DFT results

| Crystal | Space group | System | Functional | Remark | Result | experiment |
|---|---|---|---|---|---|---|
| Ag2PNS4 | Cm | (001) biaxial strain, ε_∥ = +1.6%, ε_⊥ = 0 | PBE+D3(BJ) | - | density of states within about 0.2 eV of the Fermi level 0.377 states/eV per atom; energy relative to the unstrained cell 1.771 meV/atom; mean in-plane stress, positive in tension 1.070 GPa | - |
| La2SbBi | R-3m | - | PBE | - | density of states within about 0.2 eV of the Fermi level 0.166 states/eV per atom; mean Fermi velocity 5.996 10⁵ m/s | - |
| hafnium germanate | Cmmm | - | BLYP | - | mean electron mass 0.32 m_e | - |
| Ge2SSe | - | sheet, +2.4% biaxial strain in its plane | revTPSS | doubtful | mean electron mass 0.23 m_e | - |
| Ni2Co3Si10 | Immm | under biaxial strain of +2% in the (001) plane | PBEsol | - | volume 12.9 Å³/atom | - |
| Al4CuIrRu2 | Pmmm | - | WC | - | density of states within about 0.2 eV of the Fermi level 0.292 states/eV per atom | - |
| Al2GaInN4 | P3m1 | - | PBE | - | volume 12.2 Å³/atom | - |
| Na2HI | P4/mmm | at 1 GPa | revPBE | - | calculated smallest direct gap 1.628 eV | - |
| titanium nitride | - | - | AM05 | - | elastic constant C44 167.7 GPa; Poisson's ratio (Hill average) 0.231; longitudinal speed of sound in a polycrystal 10.15 km/s; transverse speed of sound in a polycrystal 6.001 km/s; elastic Debye temperature 940.9 K | C44 163 GPa (cubic), Poisson's ratio 0.22 (ceramic), longitudinal speed of sound 9.4 km/s (Brillouin scattering), transverse speed of sound 5.72 km/s (Brillouin scattering), Debye temperature 636 K (rock-salt (B1)) |
| PbZrO3 | Amm2 | -1% biaxial strain in the (001) plane | PBE | - | hole mass (harmonic mean over directions) 0.607 m_e; energy relative to the unstrained cell 2.545 meV/atom; mean in-plane stress, positive in tension -2.553 GPa | - |
| Ti2ScRbO6 | I-42m | - | MACE-MPA-0 (machine-learned potential) | - | volume 11.6 Å³/atom | - |
| ZrPN3 | Amm2 | - | PET-MAD-S 1.6 (machine-learned potential) | - | shear modulus (Hill average) 68.95 GPa; Young's modulus (Hill average) 183.2 GPa; Poisson's ratio (Hill average) 0.329; longitudinal speed of sound in a polycrystal 8.495 km/s; transverse speed of sound in a polycrystal 4.293 km/s; elastic Debye temperature 586.6 K | - |
| MgCd5S5Se | P3m1 | at 0.5 GPa | r2SCAN+rVV10 | - | volume 25.0 Å³/atom | - |
| GeSb2S4 | - | isolated sheet | PBE | - | mean distance to the nearest neighbour 2.660 Å; height between the outermost atoms 10.12 Å; lattice constant a 3.862 Å; mean distance from the S site to its first shell of neighbours 2.811 Å | - |
| In3AsSb2 | I4/mmm | - | PBE | doubtful: the k-mesh, or the interpolation on it, may be too coarse | density of states within about 0.2 eV of the Fermi level 0.592 states/eV per atom | - |
| TiBaCs2S4 | P-3m1 | - | RPBE | - | calculated band gap 0.00 eV | - |
| PtAg | P3m1 | - | PBEsol | - | density 16.10 g/cm³; mean distance to the nearest neighbour 2.769 Å; lattice constant a 2.769 Å; lattice constant c 9.409 Å; mean distance from the Pt site to its 12 nearest neighbours 2.802 Å | - |
| Mg2Cd3Zn3O8 | P3m1 | +1.2% biaxial strain in the (11-20) plane | PBEsol | - | volume 13.6 Å³/atom | - |
| AlGaP2S6 | - | sheet | PBEsol | - | electron affinity 3.69 eV | - |
| CuSO4 | F-43m | - | PBE | - | net moment 0.17 μB/atom | - |
| CdPbAs2 | P-4m2 | at 2 GPa | PBEsol | - | mean Fermi velocity 4.246 10⁵ m/s | - |
| L12 Cu3Pd | Pm-3m | (001) biaxial strain, ε_∥ = -4.5%, ε_⊥ = 0 | PBEsol | - | mean distance to the nearest neighbour 2.469 Å; shortest distance from Pd to its first shell of neighbours 2.469 Å; longest distance from Pd to its first shell of neighbours 2.528 Å | - |
| Zn3CdO4 | Amm2 | - | PW91 | - | hole mass (harmonic mean over directions) 0.249 m_e | - |
| NbSbBr | P3m1 | under biaxial strain of +1% in the (0001) plane | PBE+D3(BJ) | - | calculated band gap 0.00 eV | - |
| NaAgIBr | R3m | - | PET-MAD-S 1.6 (machine-learned potential) | - | lowest optical phonon at the zone centre (negative if imaginary) 48.13 cm⁻¹ | - |
| Cu2InGaO4 | P-3m1 | +2% uniaxial strain along [0001] | PBEsol | - | mean transverse strain -0.756 % | - |
| ZnCd4Te5 | Imm2 | - | PBE | - | energy of formation -0.46 eV/atom | - |
| Ga2SeS | - | isolated sheet, biaxial strain ε_∥ = +2% | PBE | - | lowest optical phonon at the zone centre (negative if imaginary) 60.65 cm⁻¹ | - |
| ZnHgSiS4 | I-4 | at the lattice parameters of HgZnSiSe4 | PET-OMAD-S (machine-learned potential) | - | shear modulus (Hill average) 19.56 GPa; Young's modulus (Hill average) 46.90 GPa; elastic constant C11 42.07 GPa; elastic constant C12 12.27 GPa; elastic constant C13 19.71 GPa; elastic constant C33 48.54 GPa | - |
| LiInSn2As4 | I-4 | at 3 GPa | PBE+D3(BJ) | - | calculated smallest direct gap 0.468 eV | - |
| Co3Fe5 | Cmmm | - | PBE | - | net moment 2.26 μB/atom | - |
| zinc gallium selenide | Ama2 | under biaxial strain of +0.5% in the (001) plane | PBEsol | - | longest distance from Se to its first shell of neighbours 2.488 Å; strain normal to the (001) plane -0.453 % | - |